Calculated properties

* reaction Ir(cod)(Cp)* → Ir(Cp)* + cod* on Ir(211) precovered with 5.5 H per nm², 1.82 nm² cell, cod: 1,5-cyclooctadiene: r2SCAN+rVV10//rev-vdW-DF2 (remark: the same calculation in rev-vdW-DF2 missed its lab check on clean surfaces' barriers; the barrier may be far too high, as the path may not begin at the reactant's lowest pose; DFT didn't follow the whole path) Ea,app (from the gas-phase reactant) -0.89 eV
* Ni at the coincidence interface of Ir(111) with β-Si3N4(0001), substituting on the most compressed Ir site, one solute atom per 1.60 nm², matched at 25:3 surface cells, rotated by 30°, Si3N4 strained by 3.2% and 3.2%: DFT (r2SCAN) (remark: not checked against measurements; an idealized interface, with no sites tried inside the Si3N4) E_seg relative to a substitutional site in bulk Ir (negative if bound) -0.52 eV
* reaction Al(CH3)3* → Al(CH3)2* + CH3* on Ru(10-15) precovered with 2.4 Me-amd per nm², 1.69 nm² cell, Me-amd: N,N'-dimethylacetamidinate: harmonic transition-state theory on RPBE//rev-vdW-DF2 (remark: the barrier may be far too high, as the path may not begin at the reactant's lowest pose; any barrier to entering the layer is left out; may be too fast, as any rise to the separated fragments isn't counted) log10 of the reactive sticking coefficient at 300 °C, neglecting site blocking by the layer -19.7
* α-quartz SiO₂(10-10) with 7.6 vicinal silanols per nm², etch step (*O)3Si(OH) + H2O(g) → (*O)2Si(OH)2 + *OH (H2O breaking the Si-O back bond), simulation cell of 1.31 nm²: HSE06-D3(BJ)//r2SCAN+rVV10 with a ωB97M-V cluster correction (remark: r2SCAN+rVV10 missed its lab check on barriers) reaction barrier measured from the adsorbed initial state 2.15 eV, saddle-point energy relative to the separated-reactant asymptote 1.54 eV, reverse barrier height 1.39 eV
* Si GB diffusion, Σ13 (510)[001] symmetric tilt boundary in bcc Mo: DFT (r2SCAN) (remark: this method missed its lab check) segregation energy relative to the most stable site in bulk Mo (negative = favourable) -1.05 eV
* RuSi (space group Pm-3m), in tension along [211], other stresses relaxed: DFT (r2SCAN) (remark: this method missed its lab check; in r2SCAN an instability sets in before the peak) ideal tensile strength σ_ideal at the first Cauchy stress maximum 23.2 GPa, ideal strength to Young's modulus ratio 0.096
* gaseous RuH3(SiH3)(PF3)3: ωB97X-D3(BJ) total dipole moment 0.37 D
* Si dangling bond (backed by two Si and one Ge) with As in place of the Si near the interface of SiO2 on Si0.5Ge0.5(001) strained to Si, z = 0.8 Å into Si₀.₅Ge₀.₅, with z = 0 at interface 2: DFT (r2SCAN) (remark: one site in one model; not checked against measurements) passivation reaction energy (negative if exothermic) exchanging atoms with grey As and Si (Fermi level at mid-gap of Si0.5Ge0.5) -1.34 eV
* β-Ga₂O₃ (space group C2/m, monoclinic), C_O–S_O pair, charge +1, spin 1/2, on the O site with 3 Ga at a mean 1.91 Å and the O site with 3 Ga at a mean 1.91 Å, about C1 symmetry, nucleus: S with 1 C at 1.75 Å and 2 Ga at 2.23 to 2.35 Å, part of the defect, 1.75 Å from the atom with the most spin: PBEsol on HSE06 geometries (remark: this charge is never the stable one; the isotropic part lacks core polarization) A_iso(³³S) 0.27 MHz, b(³³S) [A∥ = a + 2b] 13.1 MHz
* amorphous indium zinc oxide with an atomic In:Zn ratio of 5:1, O atom (bonded to 3 In; 3.73 Å from the defect) at interstitial H (charge -1; as H on metal; nearest metals Zn at 1.7 Å, In at 2.0 Å, Zn at 2.5 Å, Zn at 3.2 Å and In at 3.3 Å): HSE06 on r2SCAN geometries (remark: such values missed their lab check; a learned potential made the glass; usually not the lowest form at this charge) electric quadrupole coupling constant C_Q of the O-17 nucleus 4.26 MHz
* bilayer of GaSe-type GaInSe2 (Se-In-Ga-Se from the bottom) on ZrSe2 in AbC AbbA stacking, site order bottom to top, uppercase = anion, coherently strained layers: DFT (LDA) (remark: not checked against measurements) computed band-gap energy 0.42 eV
* amorphous multicomponent oxide with In, Ga and Zn cations in a mole ratio of 5:1:3, O atom (of a hydroxyl; neighbours In at 2.18 Å (which has 5 O), In at 2.20 Å (6 O), Zn at 2.38 Å (5 O); H at 0.998 Å; 1.0 Å from the defect) at interstitial H (charge +1; as a hydroxyl; nearest metals Zn at 2.4 Å, Ga at 2.4 Å, In at 2.4 Å, In at 2.5 Å and Zn at 2.6 Å): r2SCAN ΔSCF (remark: a learned potential made the glass; without the cell's charged background, about 0.2 eV higher per unit of positive charge) O 1s BE shift vs. mean O BE of the defect-free film 0.99 eV